First-principles data

## Na2LiPb (F-43m)
PET-OMAD-S (machine-learned potential) results
E_form: -0.17 eV/atom